Simulation summary

When Al(CH3CH(CH2)CH3)2Cl adsorbed on a (10-11)-oriented, aluminum-terminated Ni2Al3 substrate is calculated with optB88-vdW//rev-vdW-DF2 (remark: the same calculation in rev-vdW-DF2 missed its lab check), the E_ads (negative if bound) is -2.12 eV and the energy of formation from Al(s), CH4(g), HCl(g) and H2(g) is 1.65 eV.
When bilayer ZnBr2 on ZrS2 (CdI2-type, parallel, AbC AbC) (stacking listed bottom to top, anions in uppercase, layers strained to a common in-plane lattice constant) is calculated with optB86b-vdW (remark: not checked against measurements), the valence band edge Ev relative to the vacuum above the top surface is -6.524 eV and the CBM vs. vacuum (top surface) is -5.326 eV.
We ran DFT-r2SCAN on an O atom (of a hydroxyl; neighbours Ga at 2.02 Å (which has 5 O), In at 2.14 Å (4 O), In at 2.48 Å (6 O); H at 0.977 Å; 0.98 Å from the defect) at interstitial H (charge -1; as a hydroxyl; nearest metals Ga at 2.5 Å, In at 2.5 Å, In at 2.9 Å, In at 2.9 Å and Ga at 2.9 Å) in amorphous In-Ga oxide (In:Ga = 2:1) (remark: such values missed their lab check; a learned potential made the glass; metals trap two of the electrons, and in HSE06 such forms are almost never as stable as charge +1; includes a lasting rearrangement of the glass) and found that its C_Q(¹⁷O) is -6.00 MHz and its electric field gradient asymmetry parameter is 0.53.
We ran DFT-r2SCAN on the Se(O) defect in bixbyite indium sesquioxide (total spin moment of 0 μB in the +6 charge state and 1 μB in the +5 charge state) (remark: it has rearranged away from the named sites; one charge is never the lowest (negative U); an unsure charge correction; one vibration describes it poorly; the host also self-traps holes; such barriers missed their lab check, and real ones can be far lower) and found that its classical activation energy for hole capture at charge +5, from the CC diagram is 0.89 eV.
When the Mn(Zr) defect in ordered Hf0.5Zr0.5O2 (space group P-1) (chemically ordered alloy) is calculated with DFT-r2SCAN, the Mn local moment for q = -1 (PAW sphere) is 3.75 Bohr magnetons and the Mn local moment for q = -2 (PAW sphere) is 4.53 Bohr magnetons.
When the aqueous oxidation of the Si-Sb bond of SiF3-SbH2 (a cluster model of antimony-doped silicon) by HO2⁻ (explicit solvation by 3 extra waters, 1 molar etchant, oxidation in more than one elementary step) is calculated with ωB97M-V/SMD//B3LYP-D4 (remark: this method missed its lab check), the in vacuo electronic energy contribution to the free energy of activation at 25 °C is 30.0 kJ mol⁻¹, the ΔΔG‡_solv (continuum model, 25 °C) is 0.5 kJ mol⁻¹, the ΔZPE term of the free-energy barrier ΔG‡ at 25 °C is -4.8 kJ mol⁻¹, the thermal enthalpy term ΔH‡_therm of the Gibbs energy of activation at 25 °C is 0.0 kJ mol⁻¹ and the −TΔS‡ at 25 °C is -0.8 kJ mol⁻¹.
We ran r2SCAN on HSE06 geometries on the Ru(i) defect in alpha-aluminium oxide (charge +1, spin 1/2, about Ci symmetry, nucleus: Al with 6 O at 1.84 to 2.05 Å, 2.84 Å from the atom with the most spin, mean of 2 alike) and found that its quadrupole coupling constant CQ(²⁷Al) is -1.86 MHz and its Voronoi spin population of the atom is -0.001 electrons.
We ran DD-r2SCAN on the W(i) defect in monoclinic hafnium dioxide (total spin moment of 0 μB in the +2 charge state and 1 μB in the +1 charge state) (remark: a lower electronic state was found; the host also self-traps holes; such values missed their lab check) and found that its vertical transition energy for radiative hole capture, initial charge state +1 is 3.01 eV and its vertical optical ionization energy, hole to the valence band, initial charge state +2 is 5.78 eV.
When the reaction RhCl(CO)2* + Al* → Rh(CO)2* + AlCl* on Rh(211) precovered with 5.6 Al per nm² (1.07 nm² cell) is calculated with rev-vdW-DF2 (remark: this method missed its lab check on clean surfaces' barriers; a ligand is bound by another atom than usual; an adsorbed state may be short-lived; it may split as it lands), the activation energy relative to the separately adsorbed reactants is 0.18 eV.
When Cl on O's site in amorphous Ga-Zn oxide (Ga:Zn = 5:1) (at an O site originally bonded to Ga at 1.79 Å, Ga at 1.88 Å, Ga at 1.91 Å) is calculated with DD-PBE0 (remark: a learned potential made the glass; not checked against measurements; one site in one model), the Fermi level, counted upwards from the conduction band minimum, at which the ion takes two electrons and parts into a neutral O vacancy and a distant ion (charge +1) is -1.33 eV.
When h-BN-like ZnS with 50% Mg substitution on the cation sublattice, layers constrained to be planar (no applied stress, one SQS realization with cell contents Zn24Mg24S48) is calculated with HSE06 on r2SCAN+rVV10 geometries (remark: this method missed its lab check), the calculated band-gap energy (counting any defect levels) is 2.92 eV.
We ran DFT-r2SCAN on Ag substituting for Al at the Σ5 (310)[001] symmetric tilt grain boundary in θ-CuAl2 (solute swapped for an Al atom 2.2 Å from the plane of the boundary, one per 0.91 nm² of boundary area) (remark: not checked against measurements) and found that its energy change on moving the solute from a substitutional site in bulk CuAl2 to the segregation site is -0.12 eV.
We ran r2SCAN-D4//ωB97X-D3(BJ) on the encounter complex for gas-phase conversion of GaH(CH3)2 and BH3 into GaH2(CH3) and BH2CH3 by ligand exchange (calculated as a singlet) (remark: not checked against measurements) and found that its ΔH_298 with respect to the isolated reactants is -163.4 kJ mol⁻¹.
When antipolar orthorhombic (Pbca) Hf0.5Zr0.5O2 with Y on 12.5% of the cation sites and compensating vacancies on 3.12% of the O sites (clamped to the polar phase's (111) plane at +2% biaxial strain, in its own lowest orientation, one quasi-random Hf14Zr14Y4O62 cell) is calculated with DFT-PBEsol (remark: not checked against measurements), the shortest edge length of the pseudo-cubic unit cell is 5.102 Å, the intermediate pseudocubic lattice constant is 5.157 Å and the largest pseudocubic lattice parameter is 5.263 Å.
When an In atom (bonded to 6 O; 3.79 Å from the defect) at an O vacancy (charge 0; the missing O was bonded to 3 In; nearest metals In at 1.7 Å, In at 2.1 Å, In at 3.4 Å, In at 3.6 Å and In at 3.8 Å) in non-crystalline In-Zn oxide of metal composition In:Zn = 2:1 is calculated with DFT-r2SCAN (remark: not checked against measurements; a learned potential made the glass; it may ionize in a larger cell; with the core hole its sign may differ), the initial-state In 1s core-level shift (CLS) from the mean In binding energy in the defect-free film is 0.07 eV and the defect-induced initial-state shift in the In 1s binding energy of the same atom is -0.08 eV.
When the Hf(In)–Vac(Ga) pair in monoclinic IGZO (InGaZnO4) (space group P2/m) (with an ordered cation distribution, In sublattice site surrounded by 6 O at 2.19 Å on average, net spin moment 3 μB when the charge is +3 and 2 μB when it is +2) is calculated with HISS (remark: the same atoms are lower as another defect; the spin is unsure; an unsure charge correction; such values missed their lab check), the vertical emission energy for radiative electron capture at charge state +3 is 1.54 eV and the vertical optical ionization energy, hole to the valence band, initial charge state +3 is 2.50 eV.
When the ZrSSe/SnS2 heterobilayer, ZrSSe top layer (Se-Zr-S from below) offset by 5/6 of the cell's long diagonal from AbC CaB stacking (strain-matched to a common lattice, stacking letters run upward with anion sites capitalized, AbC AbC falls at 1/3) is calculated with r2SCAN+rVV10 (remark: not checked against measurements), the stacking energy relative to AbC AbC is 54.14 meV per unit cell, the d_int (distance between the layers' facing atomic planes) is 3.471 Å and the electrostatic potential difference (vacuum above minus vacuum below) is -6.9 mV.
We ran HSE06 on r2SCAN geometries on an In atom (bonded to 6 O; 3.44 Å from the defect) at an O vacancy (charge +2; the missing O was bonded to 2 In and 2 Zn; nearest metals In at 2.2 Å, Zn at 2.5 Å, Zn at 2.5 Å, Zn at 2.9 Å and Zn at 3.2 Å) in amorphous In-Ga-Zn oxide (In:Ga:Zn = 5:1:6) (remark: such values missed their lab check, which had only other elements; a learned potential made the glass; includes a lasting rearrangement of the glass) and found that its indium-115 quadrupolar coupling C_Q is 157 MHz.
We ran r2SCAN+rVV10 on the reaction Hf-N + HCl → Hf-Cl + H-N of one molecule with one Hf-N bond in Hf2Si2O5N2 in the amorphous state (at one 2.55 Å bond picked as typical, with the attacked Hf bonded to 3 N and 3 O, and the leaving N to 2 Si and 2 Hf at angles of 94°, 97° and 132° to the bond, in the product) (remark: a learned potential made the glass; other bonds change too; the molecule falls apart with no barrier; the attacked bond doesn't fully break) and found that its Bader charge on Hf at the site of attack is 2.52 e, its AIM charge on the departing nitrogen atom is -1.90 e, its atoms-in-molecules (AIM) net charge of the molecule's chlorine is -0.70 e and its transferred-H Bader charge is 0.39 e.
When the Mg(i) defect in indium(III) arsenide (InAs) (net charge +2 e) is calculated with r2SCAN + T-matrix (remark: not checked against measurements; the defect's scattering is probably a little low; a charged defect's resonance can depend on the cell's size; the host's gap nearly or wholly closes in this functional), the lowest-lying phonon scattering resonance frequency, phase-shift derived, sharp or broad is 2.3 THz.
We ran HSE06 on r2SCAN+rVV10 geometries on Cl-substituted 2H-WSe2 (P63/mmc, 2.08% of Se replaced, N_Cl = 6.7×10²⁰ cm⁻³) (layered bulk, neutral dopants in a periodic supercell, undoped r2SCAN+rVV10 lattice parameters, without SOC) (remark: this method missed its lab check) and found that its optical effective mass along the c axis (undoped host, rigid bands, same electron concentration) is 0.495 m₀ and its optical effective mass perpendicular to the c axis (undoped host, rigid bands, same electron concentration) is 0.557 m₀.
We ran r2SCAN on HSE06 geometries on the Ti(Mg)–Vac(O) pair in magnesia (MgO) (charge 0, spin 1, about C4v symmetry, nucleus: O with 6 Mg at 2.09 to 2.12 Å, 3.59 Å from the atom with the most spin, mean of 4 alike) and found that its ¹⁷O quadrupolar coupling constant CQ is -0.04 MHz and its Voronoi spin population of the atom is 0.009 electrons.
We ran RPBE on the Σ5 (310) symmetric tilt grain boundary about the [001] axis in L12 Al3Sc, with Mg substituting for Sc (0.95 solute atoms/nm²) (remark: not checked against measurements) and found that its most-stable-site segregation energy, bulk Al3Sc same-site reference, negative when bound is -0.92 eV.
When an O atom (bonded to 2 Ga and 1 Zn; 3.35 Å from the defect) at interstitial H (charge +1; as a hydroxyl; nearest metals Ga at 2.4 Å, Zn at 2.7 Å, Ga at 2.8 Å, Zn at 2.8 Å and Ga at 3.4 Å) in non-crystalline Ga-Zn oxide of metal composition Ga:Zn = 1:1 is calculated with DFT-r2SCAN (remark: such values missed their lab check; a learned potential made the glass; the sign means little, as η is near 1), the C_Q(¹⁷O) is -4.38 MHz and the electric field gradient asymmetry parameter is 0.94.